First-principles data

We ran DFT (r2SCAN) on HfSiO4 (I41/amd) (shear strain of +4.5% between the [110] and [001] directions) and found that its E_strain is 8.034 meV per atom and its τ is 5.363 GPa.
When stannite-type Cu2ZnSnS4 (uniaxial strain ∥ [100]: +3%, transverse dimensions constant) is calculated with DFT-PBEsol, the E_strain is 5.487 meV per atom and the uniaxial stress σ (positive in tension) is 2.988 GPa.
When intermetallic CaMg2Ag2 (I4/mmm) (-1% biaxial strain parallel to (100)) is calculated with DFT (r2SCAN) (remark: doubtful: the k-mesh, or the interpolation on it, may be too coarse), the E_strain is 0.991 meV per atom and the average in-plane stress (σ_xx + σ_yy)/2 (tensile > 0) is -0.545 GPa.
We ran DFT-PBEsol on Cd2Zn2S3Te (R3m) (-3% biaxial strain parallel to (0001)) and found that its E_strain is 14.08 meV per atom and its average in-plane stress (σ_xx + σ_yy)/2 (tensile > 0) is -3.283 GPa.
We ran PET-OMat-S+D3(BJ) (machine-learned potential) on Rb2TiCl4Br2 (I4/mmm) (+1.6% biaxial strain parallel to (001)) and found that its E_strain is 0.795 meV per atom and its average in-plane stress (σ_xx + σ_yy)/2 (tensile > 0) is 0.261 GPa.
We ran PET-MAD-S 1.6 (machine-learned potential) on Ga3AlAs2Sb2 (P3m1) (-2% biaxial strain parallel to (11-20)) and found that its E_strain is 8.268 meV per atom and its average in-plane stress (σ_xx + σ_yy)/2 (tensile > 0) is -2.618 GPa.
We ran PET-MAD-S 1.6 (machine-learned potential) on anatase (TiO2) (+1.5% uniaxial strain parallel to [110]) and found that its E_strain is 1.293 meV per atom and its uniaxial stress σ (positive in tension) is 2.433 GPa.
When zinc blende MgTe (uniaxial strain ∥ [110]: +2%, transverse dimensions constant) is calculated with DFT (r2SCAN), the E_strain is 2.457 meV per atom and the uniaxial stress σ (positive in tension) is 1.160 GPa.
When the lithium radium antimonide Li4RaSb2 (R-3m) (+0.5% biaxial strain parallel to (0001)) is calculated with DFT (r2SCAN), the E_strain is 0.308 meV per atom and the average in-plane stress (σ_xx + σ_yy)/2 (tensile > 0) is 0.382 GPa.
When hexagonal YSi2 (+1.2% uniaxial strain parallel to [1-100]) is calculated with SevenNet-0 (machine-learned potential), the E_strain is -0.161 meV per atom and the uniaxial stress σ (positive in tension) is -0.205 GPa.
When CdBe4S2Se3 (Imm2) (+3% uniaxial strain parallel to [010]) is calculated with PET-OMat-S (machine-learned potential), the E_strain is 5.341 meV per atom and the uniaxial stress σ (positive in tension) is 3.065 GPa.
We ran CHGNet 0.3.0 (machine-learned potential) on hexagonal TiB2 (-2.25% uniaxial strain parallel to [11-20]) and found that its E_strain is 2.608 meV per atom and its uniaxial stress σ (positive in tension) is -4.475 GPa.
When tetragonal WO3 (P4/ncc) (-3% uniaxial strain along [110]) is calculated with AM05, the E_strain is 9.518 meV per atom and the uniaxial stress σ (positive in tension) is -8.293 GPa.
We ran SevenNet-0 (machine-learned potential) on the cesium lithium bismuth bromide CsLi2BiBr6 (R-3) (+0.5% biaxial strain parallel to (10-10)) and found that its E_strain is 0.099 meV per atom and its average in-plane stress (σ_xx + σ_yy)/2 (tensile > 0) is 0.080 GPa.
When 6H-SiC (+3% biaxial strain parallel to (11-20)) is calculated with GFN1-xTB (tight binding), the E_strain is 27.62 meV per atom and the average in-plane stress (σ_xx + σ_yy)/2 (tensile > 0) is 12.59 GPa.
We ran DFT-PBEsol on the gallium arsenide GaAs (P42/mnm) (+3.6% biaxial strain parallel to (001)) and found that its E_strain is 22.94 meV per atom and its average in-plane stress (σ_xx + σ_yy)/2 (tensile > 0) is 3.963 GPa.
When MgCN2 (R-3m) (-1% biaxial strain parallel to (11-20)) is calculated with optB86b-vdW, the E_strain is 2.175 meV per atom and the average in-plane stress (σ_xx + σ_yy)/2 (tensile > 0) is -3.039 GPa.
When the zirconium nitride Zr3N4 (R-3m) (+1.6% biaxial strain parallel to (0001)) is calculated with DFT (LDA), the E_strain is 8.647 meV per atom and the average in-plane stress (σ_xx + σ_yy)/2 (tensile > 0) is 7.099 GPa.
We ran PET-OMat-S (machine-learned potential) on intermetallic Hf2Pd3Ag (P4mm) (+1% uniaxial strain parallel to [001]) and found that its E_strain is 0.884 meV per atom and its uniaxial stress σ (positive in tension) is 1.576 GPa.
When C54-TiSi2 (-2.4% uniaxial strain parallel to [100]) is calculated with MACE-MPA-0 (machine-learned potential), the E_strain is 6.076 meV per atom and the uniaxial stress σ (positive in tension) is -5.912 GPa.
When intermetallic Ti3Co2Cu (P4/mmm) (-1.5% biaxial strain parallel to (001)) is calculated with PET-OMat-S (machine-learned potential), the E_strain is 2.297 meV per atom and the average in-plane stress (σ_xx + σ_yy)/2 (tensile > 0) is -1.786 GPa.
We ran AM05 on Sc2Se2Te (Immm) (+1.5% biaxial strain in the (100) plane) and found that its E_strain is 3.724 meV per atom and its average in-plane stress (σ_xx + σ_yy)/2 (tensile > 0) is 1.488 GPa.
When wurtzite MgSe (P63mc) (+2% biaxial strain in the (0001) plane) is calculated with PET-MAD-S 1.6 (machine-learned potential), the E_strain is 5.191 meV per atom and the average in-plane stress (σ_xx + σ_yy)/2 (tensile > 0) is 1.522 GPa.
When Ag2CdSiS4 (Pmn21) (-0.8% biaxial strain parallel to (010)) is calculated with r2SCAN+D4, the E_strain is 0.578 meV per atom and the average in-plane stress (σ_xx + σ_yy)/2 (tensile > 0) is -0.524 GPa.